Calculated properties

At the DFT-PBEsol level, dinickel silicide in Fm-3m, cubic (keeping the Pd2Si lattice) shows a net spin moment of 0.0 μB/atom.
At the DFT-PBE level, Sn2RbAsBr2 in P-6m2, hexagonal shows a polycrystalline shear modulus in the Voigt-Reuss-Hill approximation of 11.60 GPa, a modulus of elasticity (Hill average) of 30.45 GPa, an elastic stiffness coefficient c11 of 36.56 GPa, an elastic stiffness coefficient c12 of 20.87 GPa, an elastic stiffness coefficient c13 of 19.07 GPa and an elastic stiffness coefficient c33 of 55.01 GPa.